{"compound": "a-InGaZnO4 at a low density of 5.53 g/cm³", "system": "O atom (bonded to 1 In and 2 Ga; 2.86 Å from the defect) at an O vacancy holding one H (charge -1; as H on metal; the missing O was bonded to 1 Ga and 2 Zn; nearest metals Ga at 1.8 Å, Zn at 2.1 Å, Zn at 2.6 Å, In at 2.9 Å and Ga at 3.1 Å)", "method": "HSE06 on r²SCAN geometries", "remark": "such values missed their lab check; a learned potential made the glass; the structure isn't a minimum in HSE06; it may ionize in a larger cell; metals trap two of the electrons, and in HSE06 such forms are almost never as stable as charge +1; includes a lasting rearrangement of the glass", "¹⁷O C_Q [MHz]": 5.43}
{"compound": "amorphous In-Ga-Zn oxide (In:Ga:Zn = 1:3:2)", "system": "O atom (bonded to 2 In and 1 Ga at 1.80 to 2.09 Å), defect-free, quenched sample 4", "method": "HSE06 on r²SCAN geometries", "remark": "such values missed their lab check; a learned potential made the glass", "¹⁷O C_Q [MHz]": 4.61}
{"compound": "amorphous indium gallium zinc oxide with an atomic ratio of In:Ga:Zn = 1:4:1", "system": "O atom (bonded to 3 Ga; 2.68 Å from the defect) at an O vacancy holding two H (charge 0; as two H on metals; the missing O was bonded to 3 Ga; nearest metals Ga at 1.8 Å, Ga at 2.0 Å, Ga at 2.4 Å, Ga at 2.8 Å and Zn at 3.2 Å)", "method": "DFT-r2SCAN", "remark": "such values missed their lab check; a learned potential made the glass", "¹⁷O C_Q [MHz]": 5.06, "EFG asymmetry parameter η": 0.48}
{"compound": "amorphous indium gallium oxide with an atomic In:Ga ratio of 3:1", "system": "O atom (bonded to 3 In and 1 Ga at 1.92 to 2.41 Å), defect-free, quenched sample 4", "method": "HSE06 on r²SCAN geometries", "remark": "such values missed their lab check; a learned potential made the glass", "¹⁷O C_Q [MHz]": -4.14}
{"compound": "amorphous indium gallium zinc oxide with an atomic ratio of In:Ga:Zn = 10:1:1", "system": "O atom (bonded to 3 In; 3.43 Å from the defect) at an O vacancy holding one H (charge +1; as H on metal; the missing O was bonded to 3 In; nearest metals In at 1.9 Å, In at 2.2 Å, In at 2.8 Å, In at 3.3 Å and In at 3.6 Å)", "method": "LAK on r²SCAN geometries", "remark": "such values missed their lab check; a learned potential made the glass", "¹⁷O C_Q [MHz]": 3.84}
{"compound": "amorphous indium gallium zinc oxide with an atomic ratio of In:Ga:Zn = 1:1:4", "system": "O atom (bonded to 1 Ga and 2 Zn at 1.82 to 1.92 Å), defect-free, quenched sample 4", "method": "r²SCAN with semicore states", "remark": "such values missed their lab check; a learned potential made the glass", "¹⁷O C_Q [MHz]": 5.24}
{"compound": "amorphous indium gallium zinc oxide with an atomic ratio of In:Ga:Zn = 1:3:6", "system": "O atom (bonded to 1 Ga and 3 Zn at 1.90 to 2.09 Å), defect-free, quenched sample 4", "method": "DFT-r2SCAN", "remark": "such values missed their lab check; a learned potential made the glass", "¹⁷O C_Q [MHz]": -1.97, "EFG asymmetry parameter η": 0.74}
{"compound": "amorphous In-Ga-Zn oxide (In:Ga:Zn = 3:1:1)", "system": "O atom (bonded to 2 In, 1 Ga and 1 Zn; 3.79 Å from the defect) at an O vacancy holding one H (charge +1; as H on metal; the missing O was bonded to 3 In; nearest metals In at 2.1 Å, In at 2.1 Å, In at 2.1 Å, Ga at 3.5 Å and In at 3.8 Å)", "method": "DFT-r2SCAN", "remark": "such values missed their lab check; a learned potential made the glass", "¹⁷O C_Q [MHz]": -2.43, "EFG asymmetry parameter η": 0.55}
{"compound": "amorphous gallium zinc oxide with an atomic Ga:Zn ratio of 1:1", "system": "O atom (bonded to 1 Ga and 3 Zn at 1.95 to 2.15 Å), defect-free, quenched sample 1", "method": "LAK on r²SCAN geometries", "remark": "such values missed their lab check; a learned potential made the glass", "¹⁷O C_Q [MHz]": -1.79}
{"compound": "amorphous indium gallium zinc oxide with an atomic ratio of In:Ga:Zn = 2:1:3", "system": "O atom (bonded to 1 In, 2 Ga and 1 Zn; 3.35 Å from the defect) at interstitial H (charge +1; as a hydroxyl; nearest metals Zn at 2.5 Å, In at 2.7 Å, In at 2.7 Å, In at 2.7 Å and Zn at 2.9 Å)", "method": "HSE06 on r²SCAN geometries", "remark": "such values missed their lab check; a learned potential made the glass; includes a lasting rearrangement of the glass", "¹⁷O C_Q [MHz]": 2.26}
{"compound": "amorphous In-Ga-Zn oxide (In:Ga:Zn = 4:1:1)", "system": "O atom (bonded to 2 In and 1 Ga; 2.55 Å from the defect) at interstitial H (charge -1; as a hydroxyl; nearest metals Ga at 2.3 Å, In at 2.4 Å, In at 2.6 Å, Zn at 2.7 Å and In at 2.7 Å)", "method": "HSE06 on r²SCAN geometries", "remark": "such values missed their lab check; a learned potential made the glass; metals trap two of the electrons, and in HSE06 such forms are almost never as stable as charge +1; the sign means little, as η is near 1", "¹⁷O C_Q [MHz]": 3.65}
{"compound": "amorphous indium zinc oxide with an atomic In:Zn ratio of 1:1", "system": "O atom (bonded to 3 In and 1 Zn at 2.13 to 2.19 Å), defect-free, quenched sample 1", "method": "LAK on r²SCAN geometries", "remark": "such values missed their lab check; a learned potential made the glass", "¹⁷O C_Q [MHz]": 2.69}
{"compound": "amorphous indium gallium zinc oxide with an atomic ratio of In:Ga:Zn = 2:1:1", "system": "O atom (bonded to 2 In and 1 Zn; to 2 In and 2 Zn without the defect; 1.66 Å from the defect) at interstitial H (charge +1; as a hydroxyl; nearest metals Zn at 2.3 Å, Ga at 2.4 Å, Zn at 2.9 Å, Zn at 3.0 Å and In at 3.0 Å)", "method": "HSE06 on r²SCAN geometries", "remark": "such values missed their lab check; a learned potential made the glass; the structure isn't a minimum in HSE06", "¹⁷O C_Q [MHz]": -3.21}
{"compound": "amorphous In-Ga-Zn oxide (In:Ga:Zn = 1:2:1)", "system": "O atom (bonded to 1 In and 2 Ga; 3.59 Å from the defect) at an O vacancy holding one H (charge +1; as H on metal; the missing O was bonded to 1 Ga and 3 Zn; nearest metals Zn at 1.7 Å, Zn at 1.9 Å, Zn at 2.1 Å, Ga at 2.7 Å and In at 3.5 Å)", "method": "DFT-r2SCAN", "remark": "such values missed their lab check; a learned potential made the glass", "¹⁷O C_Q [MHz]": 5.21, "EFG asymmetry parameter η": 0.45}
{"compound": "amorphous In-Ga-Zn oxide (In:Ga:Zn = 2:1:2)", "system": "O atom (bonded to 1 In, 1 Ga and 2 Zn; 2.85 Å from the defect) at interstitial H (charge -1; as H on metal; nearest metals Zn at 1.8 Å, In at 1.8 Å, Zn at 3.0 Å, Ga at 3.0 Å and In at 3.0 Å)", "method": "LAK on r²SCAN geometries", "remark": "such values missed their lab check; a learned potential made the glass; usually not the lowest form at this charge; includes a lasting rearrangement of the glass", "¹⁷O C_Q [MHz]": -1.31}
{"compound": "amorphous indium zinc oxide with an atomic In:Zn ratio of 2:1", "system": "O atom (neighbours Zn at 2.01 Å (which has 4 O), In at 2.11 Å (5 O), In at 2.11 Å (6 O); 2.48 Å from the defect) at an O vacancy holding one H (charge -1; as H on metal; the missing O was bonded to 3 In and 1 Zn; nearest metals Zn at 1.8 Å, In at 1.8 Å, In at 2.2 Å, Zn at 2.9 Å and In at 3.2 Å)", "method": "HSE06 on r²SCAN geometries", "remark": "such values missed their lab check; a learned potential made the glass; it may ionize in a larger cell; metals trap two of the electrons, and in HSE06 such forms are almost never as stable as charge +1; the sign means little, as η is near 1", "¹⁷O C_Q [MHz]": -4.07, "EFG asymmetry parameter η": 0.97}
{"compound": "amorphous gallium zinc oxide with an atomic Ga:Zn ratio of 2:1", "system": "O atom (bonded to 3 Ga at 1.85 to 2.07 Å), defect-free, quenched sample 2", "method": "DFT-r2SCAN", "remark": "such values missed their lab check; a learned potential made the glass", "¹⁷O C_Q [MHz]": 3.89, "EFG asymmetry parameter η": 0.51}
{"compound": "amorphous indium gallium zinc oxide with an atomic ratio of In:Ga:Zn = 3:1:2", "system": "O atom (bonded to 4 In; 3.48 Å from the defect) at interstitial H (charge +1; as a hydroxyl; nearest metals Zn at 2.3 Å, Zn at 2.4 Å, In at 2.6 Å, In at 2.6 Å and In at 2.8 Å)", "method": "DFT-r2SCAN", "remark": "such values missed their lab check; a learned potential made the glass", "¹⁷O C_Q [MHz]": 2.43, "EFG asymmetry parameter η": 0.29}
{"compound": "amorphous indium zinc oxide with an atomic In:Zn ratio of 1:3", "system": "O atom (bonded to 4 In at 2.18 to 2.25 Å), defect-free, quenched sample 3", "method": "DFT-r2SCAN", "remark": "such values missed their lab check; a learned potential made the glass", "¹⁷O C_Q [MHz]": -2.14, "EFG asymmetry parameter η": 0.37}
{"compound": "amorphous In-Ga-Zn oxide (In:Ga:Zn = 2:2:1)", "system": "O atom (bonded to 1 In and 2 Ga at 1.82 to 2.25 Å), defect-free, quenched sample 7", "method": "r²SCAN with semicore states", "remark": "such values missed their lab check; a learned potential made the glass", "¹⁷O C_Q [MHz]": 4.47}
{"compound": "amorphous indium gallium zinc oxide with an atomic ratio of In:Ga:Zn = 4:2:3", "system": "O atom (bonded to 2 In and 1 Zn; 2.91 Å from the defect) at an O vacancy holding two H (charge +2; as one H on metal and a hydroxyl; the missing O was bonded to 1 In, 1 Ga and 2 Zn; nearest metals Ga at 1.8 Å, Zn at 2.1 Å, In at 2.5 Å, Zn at 2.9 Å and Zn at 3.5 Å)", "method": "DFT-r2SCAN", "remark": "such values missed their lab check; a learned potential made the glass", "¹⁷O C_Q [MHz]": 4.78, "EFG asymmetry parameter η": 0.56}
{"compound": "amorphous Ga-Zn oxide (Ga:Zn = 1:2)", "system": "O atom (bonded to 1 Ga and 2 Zn at 1.80 to 1.93 Å), defect-free, quenched sample 1", "method": "r²SCAN with semicore states", "remark": "such values missed their lab check; a learned potential made the glass", "¹⁷O C_Q [MHz]": 5.17}
{"compound": "amorphous indium gallium zinc oxide with an atomic ratio of In:Ga:Zn = 5:1:3", "system": "O atom (bonded to 1 Ga and 2 Zn; 2.67 Å from the defect) at an O vacancy holding two H (charge 0; as two H on metals; the missing O was bonded to 2 In and 1 Zn; nearest metals In at 2.1 Å, In at 2.1 Å, Zn at 2.2 Å, In at 3.2 Å and Zn at 3.2 Å)", "method": "HSE06 on r²SCAN geometries", "remark": "such values missed their lab check; a learned potential made the glass", "¹⁷O C_Q [MHz]": 5.35}
{"compound": "amorphous indium gallium zinc oxide with an atomic ratio of In:Ga:Zn = 1:1:2", "system": "O atom (of a hydroxyl; neighbours Ga at 1.88 Å (which has 4 O), Zn at 2.04 Å (4 O); H at 0.981 Å; 0.98 Å from the defect) at interstitial H (charge +1; as a hydroxyl; nearest metals Ga at 2.3 Å, Zn at 2.4 Å, Ga at 2.7 Å, Zn at 2.9 Å and Ga at 3.6 Å)", "method": "LAK on r²SCAN geometries", "remark": "such values missed their lab check; a learned potential made the glass", "¹⁷O C_Q [MHz]": 7.16, "EFG asymmetry parameter η": 0.67}
{"compound": "amorphous Ga2O3 (a-Ga2O3)", "system": "O atom (bonded to 3 Ga at 1.86 to 1.92 Å) (the lower in coupling of 2 such), defect-free, quenched sample 3", "method": "LAK on r²SCAN geometries", "remark": "such values missed their lab check; a learned potential made the glass", "¹⁷O C_Q [MHz]": 3.09}